Formula	Symmetry	Case	Functional	Result
hexagonal NiMnGe	P6<sub>3</sub>/mmc	Ge-site Al, with 25% aluminum and -2% equibiaxial strain parallel to (0001) in the ordered crystal's frame	SCAN	density of states within about 0.4 eV of the Fermi level 0.465 states/eV per atom; spin polarisation near the Fermi level -34.36 %; net spin moment of the cell 15.06 μB; largest spin moment on one atom 3.662 μB
orthorhombic ZrP<sub>2</sub>	Pnma	-	optB88-vdW	density of states within about 0.4 eV of the Fermi level 0.172 states/eV per atom
monoclinic ordered Si<sub>2.5</sub>Ge<sub>0.5</sub>C<sub>2</sub>	Cm	neutral Si vacancy defect (site 4 of 5), calculated in a cell of 30 atoms	DFT (PBEsol)	density of states within about 0.4 eV of the Fermi level 0.071 states/eV per atom
orthorhombic VTiO<sub>4</sub>	Cmmm	neutral interstitial B, calculated in a cell of 24 atoms	DFT-LDA	density of states within about 0.4 eV of the Fermi level 0.452 states/eV per atom; spin polarisation near the Fermi level 56.73 %; net spin moment of the cell 6.934 μB; largest spin moment on one atom 1.079 μB
hexagonal NbTa<sub>2</sub>N<sub>3</sub>	P-6	neutral Nb vacancy defect, calculated in a cell of 36 atoms	DFT (PBE)	density of states within about 0.4 eV of the Fermi level 0.196 states/eV per atom
Ir	-	substitutional Pt impurity, on 1 of 27 sublattice sites	DFT (PBE)	density of states within about 0.4 eV of the Fermi level 0.886 states/eV per atom
LiPt3CdZn3	P-4m2	-	r2SCAN+SOC	density of states within about 0.4 eV of the Fermi level 0.316 states/eV per atom
cubic Si<sub>7</sub>C	P-43m	neutral Si vacancy defect (next to 1 C), calculated in a cell of 32 atoms	DFT (PBE)	density of states within about 0.4 eV of the Fermi level 0.219 states/eV per atom
rhombohedral NbHfCN	R3m	Nb-site W, on 1 of 7 sublattice sites	r2SCAN+SOC	density of states within about 0.4 eV of the Fermi level 0.309 states/eV per atom
B2 PdLi	-	-	vdW-DF2	density of states within about 0.4 eV of the Fermi level 0.282 states/eV per atom
rhombohedral Ni<sub>3</sub>PtSi<sub>4</sub>	R3	-	r2SCAN meta-GGA	density of states within about 0.4 eV of the Fermi level 0.370 states/eV per atom
trigonal WSnS<sub>2</sub>TeSe	P3m1	neutral Te antisite on the Se site, calculated in a cell of 24 atoms	rVV10	density of states within about 0.4 eV of the Fermi level 0.313 states/eV per atom